Simulation summary

| formula | system | functional | remark | transition-state energy referenced to the vapour-phase reactant [eV] | change in transition-state energy from the clean surface, with both energies relative to the gas [eV] |
|---|---|---|---|---|---|
| the reaction Ru(CH2CHCHCH2)(PhEt)* → Ru(cyclo[C(CHCH3)CHCHCHCHCH])(CH2CHCHCH2)* + H* on Ru(0001) precovered with 7.5 CO per nm² | 1.59 nm² cell, PhEt: ethylbenzene | r²SCAN+rVV10//rev-vdW-DF2 | the same calculation in rev-vdW-DF2 missed its lab check on clean surfaces' barriers | -1.98 | 1.47 |